Calculated properties

Formula  Space group  Case  Functional  Remark  Result
FePt$_{2}$Zn  P4/mmm, No. 123  -  DFT-LDA  doubtful  MAE per atom (> 0 for easy axis) 0.189 meV per atom; E$_{MCA}$/V (easy axis positive) 2.205 MJ/m³
FePt$_{2}$Ga  P4/mmm, No. 123  -  GGA-PBEsol  doubtful  MAE per atom (> 0 for easy axis) 0.174 meV per atom; E$_{MCA}$/V (easy axis positive) 2.001 MJ/m³
MoNi$_{3}$Co$_{2}$  P$\bar{6}$m2, No. 187  -  DFT-LDA  doubtful  MAE per atom (> 0 for easy axis) 0.070 meV per atom; E$_{MCA}$/V (easy axis positive) 0.981 MJ/m³
MnPt$_{2}$Al  Cmmm, No. 65  +2% biaxial strain parallel to (010)  rVV10  not the ground state; doubtful  MAE per atom (> 0 for easy axis) -0.345 meV per atom; E$_{MCA}$/V (easy axis positive) -3.627 MJ/m³
HfVS2Se2  P-3m1  -  rVV10  doubtful  MAE per atom (> 0 for easy axis) -0.071 meV per atom
MnFeHfGa$_{2}$  I$\bar{4}$m2, No. 119  in the unit cell of MnFeHfSi$_{2}$  GGA-PBEsol  doubtful  MAE per atom (> 0 for easy axis) 0.247 meV per atom